Calculated properties

rhombohedral ZrTaC2 (R-3m); r2SCAN meta-GGA; net spin moment 0.00 μB/atom
Y8(CN2)3N6 (P-31m); HSE06 hybrid DFT; net spin moment 0.00 μB/atom
tetragonal magnesium indium telluride (P-42c); r2SCAN+rVV10; net spin moment 0.00 μB/atom
orthorhombic Lu6CoV5O22(O2) (Imm2); r2SCAN+U; net spin moment 0.00 μB/atom
monoclinic ZrNb2WMoO13 (Pm); r2SCAN meta-GGA; net spin moment 0.00 μB/atom
tetragonal Cs2ZnSe2 (I4/mmm); r2SCAN+rVV10; net spin moment 0.00 μB/atom
tetragonal stannous telluride (P41212); rev-vdW-DF2; net spin moment 0.00 μB/atom
cubic Cu2TiO3 (Fd-3m); HSE06 hybrid DFT; net spin moment 0.00 μB/atom